DFT results

We ran ωB97X-D3(BJ) on gaseous AlMe2(hmds) (name: (bis(trimethylsilyl)amido)dimethylaluminium) and found that its net atomic charge of aluminum in the Hirshfeld scheme is 0.55 e, its Hirshfeld partial charge on each Me ligand is -0.19 e and its Hirshfeld partial charge on the hexamethyldisilazido ligand is -0.17 e.